Relaxed structures from a DFT study of Ni at the Σ19 (331)[1-10] symmetric tilt grain boundary in fcc Cu

They can include metastable forms and reference structures, such as a clean host or a free molecule. Learned potentials proposed many of the starting structures, and made any amorphous part.

A slab (Cu223Ni), relaxed in r2SCAN with the first 40 atoms held:
224
Lattice="10.1135 0 0 5.0567 11.0209 0 0 0 35.09" pbc="T T F"
Cu 2.552 3.727 16.193
Cu 5.08 3.727 16.193
Cu 7.609 3.727 16.193
Cu 10.136 3.727 16.193
Cu 6.344 9.017 16.222
Cu 8.873 9.017 16.222
Cu 11.401 9.017 16.222
Cu 13.929 9.017 16.222
Cu 5.08 7.002 16.866
Cu 7.609 7.002 16.866
Cu 10.136 7.002 16.866
Cu 12.665 7.002 16.866
Cu 1.288 1.802 16.977
Cu 3.816 1.802 16.977
Cu 6.344 1.802 16.977
Cu 8.873 1.802 16.977
Cu 3.816 5.092 17.889
Cu 6.344 5.092 17.889
Cu 8.873 5.092 17.889
Cu 11.401 5.092 17.889
Cu 6.344 10.6 18.014
Cu 8.873 10.6 18.014
Cu 11.401 10.6 18.014
Cu 13.929 10.6 18.014
Cu 3.816 7.354 18.901
Cu 6.344 7.354 18.901
Cu 8.873 7.354 18.901
Cu 11.401 7.354 18.901
Cu 2.552 1.525 19.023
Cu 5.08 1.525 19.023
Cu 7.609 1.525 19.023
Cu 10.136 1.525 19.023
Cu 3.816 3.534 19.698
Cu 6.344 3.534 19.698
Cu 8.873 3.534 19.698
Cu 11.401 3.534 19.698
Cu 5.08 9.261 19.727
Cu 7.609 9.261 19.727
Cu 10.136 9.261 19.727
Cu 12.665 9.261 19.727
Cu 1.291 0.406 6.471
Cu 3.82 0.406 6.471
Cu 6.348 0.406 6.471
Cu 8.876 0.406 6.471
Cu 5.084 5.934 6.475
Cu 7.613 5.934 6.474
Cu 10.141 5.934 6.475
Cu 12.669 5.934 6.475
Cu 3.82 3.914 7.165
Cu 6.349 3.914 7.165
Cu 8.877 3.914 7.165
Cu 11.405 3.914 7.165
Cu 5.084 9.421 7.181
Cu 7.612 9.421 7.181
Cu 10.14 9.421 7.181
Cu 12.669 9.421 7.181
Cu 2.554 1.915 7.946
Cu 5.083 1.915 7.946
Cu 7.611 1.915 7.946
Cu 10.14 1.915 7.946
Cu 3.818 7.436 7.968
Cu 6.347 7.435 7.968
Cu 8.875 7.436 7.968
Cu 11.404 7.436 7.968
Cu 2.554 5.366 8.826
Cu 5.082 5.366 8.825
Cu 7.61 5.366 8.825
Cu 10.139 5.366 8.826
Cu 6.346 10.882 8.838
Cu 8.874 10.882 8.838
Cu 11.403 10.882 8.838
Cu 13.931 10.882 8.838
Cu 3.817 3.309 9.616
Cu 6.346 3.309 9.617
Cu 8.874 3.309 9.617
Cu 11.402 3.309 9.616
Cu 5.081 8.852 9.646
Cu 7.61 8.852 9.646
Cu 10.138 8.852 9.646
Cu 12.666 8.852 9.646
Cu 3.817 6.822 10.445
Cu 6.346 6.822 10.445
Cu 8.874 6.822 10.445
Cu 11.402 6.822 10.445
Cu 2.553 1.295 10.457
Cu 5.082 1.295 10.457
Cu 7.61 1.295 10.457
Cu 10.138 1.295 10.457
Cu 2.553 4.756 11.241
Cu 5.081 4.757 11.241
Cu 7.61 4.757 11.241
Cu 10.138 4.757 11.241
Cu 6.346 10.309 11.304
Cu 8.874 10.309 11.304
Cu 11.403 10.309 11.304
Cu 13.931 10.309 11.304
Cu 1.289 2.721 12.088
Cu 3.817 2.721 12.087
Cu 6.346 2.721 12.088
Cu 8.874 2.721 12.087
Cu 5.081 8.291 12.099
Cu 7.61 8.291 12.099
Cu 10.138 8.291 12.099
Cu 12.666 8.291 12.099
Cu 3.817 6.218 12.858
Cu 6.345 6.218 12.858
Cu 8.874 6.218 12.858
Cu 11.402 6.218 12.858
Cu 2.553 0.716 12.971
Cu 5.081 0.716 12.972
Cu 7.61 0.716 12.972
Cu 10.138 0.716 12.972
Cu 2.554 4.171 13.688
Cu 5.082 4.171 13.688
Cu 7.611 4.171 13.688
Cu 10.139 4.171 13.688
Cu 6.346 9.751 13.807
Cu 8.874 9.751 13.807
Cu 11.403 9.751 13.807
Cu 13.931 9.751 13.807
Cu 5.084 7.679 14.487
Cu 7.612 7.679 14.487
Cu 10.14 7.679 14.487
Cu 12.669 7.679 14.487
Cu 1.291 2.159 14.575
Cu 3.819 2.159 14.575
Cu 6.348 2.159 14.575
Cu 8.876 2.16 14.575
Cu 3.818 5.635 15.271
Cu 6.347 5.635 15.271
Cu 8.875 5.635 15.271
Cu 11.403 5.635 15.271
Cu 2.553 0.103 15.59
Cu 5.081 0.102 15.591
Cu 7.61 0.103 15.591
Cu 10.138 0.103 15.59
Cu 5.08 5.649 20.297
Cu 7.608 5.649 20.297
Cu 10.137 5.649 20.297
Cu 12.665 5.649 20.297
Cu 1.288 0.157 20.624
Cu 3.817 0.157 20.625
Cu 6.345 0.156 20.624
Cu 8.873 0.157 20.625
Cu 3.814 7.697 21.318
Cu 6.343 7.696 21.318
Cu 8.871 7.696 21.318
Cu 11.399 7.696 21.318
Cu 2.551 2.19 21.417
Cu 5.079 2.19 21.416
Cu 7.608 2.19 21.416
Cu 10.136 2.189 21.417
Cu 3.814 4.268 22.093
Cu 6.342 4.268 22.093
Cu 8.87 4.268 22.093
Cu 11.399 4.268 22.095
Cu 5.078 9.71 22.216
Cu 7.607 9.71 22.216
Cu 10.135 9.71 22.216
Cu 12.663 9.711 22.216
Cu 5.078 6.258 22.916
Cu 7.607 6.258 22.916
Cu 10.134 6.258 22.915
Cu 12.664 6.258 22.916
Cu 1.286 0.729 23.045
Cu 3.814 0.73 23.044
Cu 6.343 0.732 23.043
Cu 8.871 0.73 23.044
Cu 2.551 2.801 23.803
Cu 5.079 2.8 23.804
Cu 7.609 2.8 23.804
Cu 10.137 2.801 23.803
Cu 3.814 8.259 23.814
Cu 6.343 8.26 23.814
Cu 8.873 8.259 23.814
Cu 11.4 8.261 23.813
Cu 3.815 4.829 24.578
Cu 6.343 4.828 24.58
Cu 8.871 4.829 24.578
Cu 11.4 4.833 24.583
Cu 5.078 10.298 24.67
Cu 7.609 10.298 24.67
Cu 10.136 10.3 24.669
Cu 12.663 10.3 24.669
Cu 5.078 6.822 25.428
Cu 7.609 6.822 25.427
Cu 10.141 6.82 25.431
Cu 12.66 6.821 25.431
Cu 1.287 1.323 25.461
Cu 3.814 1.325 25.461
Cu 6.344 1.326 25.462
Cu 8.874 1.325 25.462
Cu 2.545 3.388 26.221
Cu 5.076 3.383 26.224
Cu 7.61 3.383 26.224
Cu 10.141 3.388 26.221
Cu 8.876 8.849 26.265
Cu 11.4 8.849 26.264
Cu 13.925 8.848 26.265
Cu 6.343 8.85 26.265
Cu 3.804 5.423 27.083
Cu 6.343 5.422 27.087
Cu 8.883 5.423 27.083
Ni 11.4 5.413 27.053
Cu 10.137 10.937 27.15
Cu 12.665 10.937 27.15
Cu 5.08 10.935 27.151
Cu 7.609 10.935 27.151
Cu 1.287 1.932 27.893
Cu 3.811 1.937 27.892
Cu 6.344 1.933 27.895
Cu 8.877 1.936 27.893
Cu 5.078 7.387 27.906
Cu 7.61 7.388 27.906
Cu 10.15 7.365 27.908
Cu 12.652 7.365 27.909
Cu 5.075 3.945 28.587
Cu 7.613 3.945 28.587
Cu 2.538 3.969 28.576
Cu 10.149 3.968 28.576
Cu 6.345 9.402 28.612
Cu 8.88 9.395 28.609
Cu 11.402 9.393 28.607
Cu 13.925 9.394 28.61

A slab (Cu223Ni), relaxed in r2SCAN with the first 40 atoms held:
224
Lattice="10.1135 0 0 5.0567 11.0209 0 0 0 35.09" pbc="T T F"
Cu 2.552 3.727 16.193
Cu 5.08 3.727 16.193
Cu 7.609 3.727 16.193
Cu 10.136 3.727 16.193
Cu 6.344 9.017 16.222
Cu 8.873 9.017 16.222
Cu 11.401 9.017 16.222
Cu 13.929 9.017 16.222
Cu 5.08 7.002 16.866
Cu 7.609 7.002 16.866
Cu 10.136 7.002 16.866
Cu 12.665 7.002 16.866
Cu 1.288 1.802 16.977
Cu 3.816 1.802 16.977
Cu 6.344 1.802 16.977
Cu 8.873 1.802 16.977
Cu 3.816 5.092 17.889
Cu 6.344 5.092 17.889
Cu 8.873 5.092 17.889
Cu 11.401 5.092 17.889
Cu 6.344 10.6 18.014
Cu 8.873 10.6 18.014
Cu 11.401 10.6 18.014
Cu 13.929 10.6 18.014
Cu 3.816 7.354 18.901
Cu 6.344 7.354 18.901
Cu 8.873 7.354 18.901
Cu 11.401 7.354 18.901
Cu 2.552 1.525 19.023
Cu 5.08 1.525 19.023
Cu 7.609 1.525 19.023
Cu 10.136 1.525 19.023
Cu 3.816 3.534 19.698
Cu 6.344 3.534 19.698
Cu 8.873 3.534 19.698
Cu 11.401 3.534 19.698
Cu 5.08 9.261 19.727
Cu 7.609 9.261 19.727
Cu 10.136 9.261 19.727
Cu 12.665 9.261 19.727
Cu 1.291 0.406 6.471
Cu 3.82 0.406 6.471
Cu 6.348 0.406 6.471
Cu 8.876 0.406 6.471
Cu 5.084 5.935 6.475
Cu 7.613 5.934 6.475
Cu 10.141 5.934 6.475
Cu 12.669 5.934 6.474
Cu 3.82 3.914 7.165
Cu 6.348 3.914 7.165
Cu 8.877 3.914 7.165
Cu 11.405 3.914 7.165
Cu 5.083 9.421 7.181
Cu 7.612 9.421 7.181
Cu 10.14 9.421 7.181
Cu 12.668 9.421 7.181
Cu 2.554 1.915 7.946
Cu 5.083 1.915 7.946
Cu 7.611 1.915 7.946
Cu 10.139 1.915 7.946
Cu 3.818 7.436 7.968
Cu 6.347 7.436 7.968
Cu 8.875 7.436 7.968
Cu 11.404 7.436 7.968
Cu 2.554 5.366 8.826
Cu 5.082 5.366 8.826
Cu 7.61 5.366 8.826
Cu 10.139 5.366 8.825
Cu 6.346 10.882 8.838
Cu 8.874 10.882 8.838
Cu 11.402 10.882 8.838
Cu 13.931 10.882 8.838
Cu 3.817 3.309 9.616
Cu 6.345 3.309 9.616
Cu 8.874 3.309 9.616
Cu 11.402 3.309 9.616
Cu 5.081 8.852 9.646
Cu 7.61 8.852 9.646
Cu 10.138 8.852 9.646
Cu 12.666 8.852 9.646
Cu 3.817 6.822 10.445
Cu 6.346 6.822 10.445
Cu 8.874 6.822 10.445
Cu 11.402 6.822 10.445
Cu 2.553 1.295 10.457
Cu 5.082 1.295 10.457
Cu 7.61 1.295 10.457
Cu 10.138 1.295 10.457
Cu 2.553 4.757 11.241
Cu 5.081 4.757 11.241
Cu 7.61 4.757 11.241
Cu 10.138 4.757 11.241
Cu 6.346 10.309 11.304
Cu 8.874 10.309 11.305
Cu 11.402 10.309 11.305
Cu 13.931 10.309 11.304
Cu 1.289 2.721 12.088
Cu 3.817 2.721 12.087
Cu 6.346 2.721 12.087
Cu 8.874 2.721 12.087
Cu 5.081 8.291 12.1
Cu 7.61 8.291 12.099
Cu 10.138 8.291 12.1
Cu 12.666 8.291 12.099
Cu 3.817 6.218 12.858
Cu 6.346 6.218 12.858
Cu 8.874 6.218 12.858
Cu 11.402 6.218 12.858
Cu 2.553 0.716 12.971
Cu 5.081 0.716 12.972
Cu 7.61 0.716 12.971
Cu 10.138 0.716 12.972
Cu 2.554 4.171 13.688
Cu 5.082 4.171 13.688
Cu 7.61 4.171 13.688
Cu 10.139 4.171 13.688
Cu 6.346 9.751 13.807
Cu 8.874 9.752 13.807
Cu 11.403 9.752 13.807
Cu 13.931 9.751 13.807
Cu 5.084 7.679 14.487
Cu 7.612 7.679 14.487
Cu 10.14 7.679 14.487
Cu 12.669 7.679 14.487
Cu 1.291 2.16 14.575
Cu 3.819 2.16 14.575
Cu 6.348 2.16 14.575
Cu 8.876 2.16 14.575
Cu 3.818 5.635 15.271
Cu 6.347 5.635 15.271
Cu 8.875 5.635 15.271
Cu 11.403 5.635 15.271
Cu 2.553 0.103 15.59
Cu 5.081 0.103 15.591
Cu 7.61 0.103 15.59
Cu 10.138 0.103 15.591
Cu 5.08 5.649 20.298
Cu 7.609 5.648 20.299
Cu 10.137 5.648 20.299
Cu 12.665 5.648 20.298
Cu 1.288 0.157 20.623
Cu 3.817 0.157 20.623
Cu 6.345 0.157 20.623
Cu 8.873 0.157 20.623
Cu 3.814 7.693 21.32
Cu 6.343 7.693 21.32
Cu 8.871 7.692 21.32
Cu 11.399 7.692 21.32
Cu 2.551 2.193 21.415
Cu 5.079 2.193 21.415
Cu 7.608 2.193 21.414
Cu 10.136 2.193 21.415
Cu 3.814 4.271 22.095
Cu 6.342 4.271 22.095
Cu 8.871 4.269 22.096
Cu 11.399 4.269 22.096
Cu 5.078 9.708 22.214
Cu 7.607 9.708 22.213
Cu 10.135 9.71 22.215
Cu 12.663 9.709 22.214
Cu 5.078 6.257 22.923
Cu 7.607 6.255 22.923
Cu 10.135 6.254 22.924
Cu 12.663 6.255 22.923
Cu 1.286 0.734 23.038
Cu 3.814 0.735 23.038
Cu 6.344 0.735 23.038
Cu 8.871 0.735 23.038
Cu 2.553 2.804 23.804
Cu 5.08 2.806 23.803
Cu 7.607 2.804 23.804
Cu 10.137 2.805 23.804
Cu 3.814 8.257 23.815
Cu 6.345 8.257 23.815
Cu 8.873 8.258 23.814
Cu 11.4 8.257 23.814
Cu 3.816 4.83 24.592
Cu 6.343 4.83 24.592
Cu 8.871 4.828 24.593
Cu 11.401 4.828 24.593
Cu 5.079 10.3 24.658
Cu 7.607 10.301 24.656
Cu 10.136 10.306 24.659
Cu 12.665 10.301 24.656
Cu 5.08 6.824 25.441
Cu 7.61 6.823 25.44
Cu 10.136 6.821 25.44
Cu 12.663 6.823 25.44
Cu 1.289 1.327 25.451
Cu 3.821 1.325 25.455
Cu 6.34 1.325 25.455
Cu 8.871 1.328 25.451
Cu 2.555 3.378 26.231
Cu 5.079 3.379 26.23
Cu 7.604 3.378 26.231
Cu 10.136 3.38 26.231
Cu 6.346 8.858 26.259
Cu 8.877 8.864 26.256
Cu 11.395 8.864 26.256
Cu 13.926 8.858 26.259
Cu 3.816 5.428 27.113
Cu 6.344 5.428 27.114
Cu 8.872 5.426 27.115
Cu 11.401 5.426 27.115
Cu 5.081 10.934 27.125
Cu 7.621 10.935 27.122
Ni 10.137 10.923 27.091
Cu 12.655 10.935 27.122
Cu 1.29 1.91 27.89
Cu 3.83 1.887 27.894
Cu 6.331 1.886 27.894
Cu 8.871 1.91 27.891
Cu 5.08 7.414 27.911
Cu 7.613 7.417 27.91
Cu 10.137 7.414 27.909
Cu 12.661 7.418 27.909
Cu 2.558 3.91 28.591
Cu 5.081 3.909 28.589
Cu 7.603 3.91 28.591
Cu 10.137 3.918 28.594
Cu 6.351 9.431 28.607
Cu 13.926 9.431 28.607
Cu 8.887 9.454 28.596
Cu 11.39 9.455 28.597
